Calculations on LiAgCl2 (P4/mmm) with PW91 yield an energy relative to the composition-weighted average of LiCl and AgCl in their Fm-3m forms of 31.25 meV/atom.